Calculated properties

We ran GGA-PBEsol on Ba4AgAu2Bi (R3m) (R3m-type order, 75% pairs of dissimilar atoms) and found that its N(E) within ~0.4 eV of EF is 0.567 states/eV per atom and its configurational energy (R-3m ordering taken as zero) is -2.820 meV/atom.

When RuIrO4 (Cmmm) (+2% uniaxial strain along [010]) is calculated with r²SCAN, the cell parameter a is 6.477 Å, the b is 6.359 Å, the cell parameter along the c axis is 3.127 Å, the crystal density is 9.215 g cm⁻³, the nearest-neighbor distance averaged over all atoms is 1.967 Å and the minimum first-shell coordination distance d_min of Ru is 1.972 Å.